DFT results

| Crystal | Space group | System | Method | Maximum spin magnetic moment on a single atom [Bohr magnetons] |
|---|---|---|---|---|
| monoclinic C12H24MnN6O2S4 | P21/c | - | optB88-vdW+U | 4.588 |
| monoclinic Cl4 Mo1 O1 Tl1 | C2 | under uniaxial strain of +3% in the [001] direction | r2SCAN | 0.853 |
| MoF5 | C2/m | - | LDA | 0.728 |
| triclinic C7H7Cl2CuN7 | P-1 | under an applied pressure of 3 GPa | HSE06+D3(BJ) | 0.674 |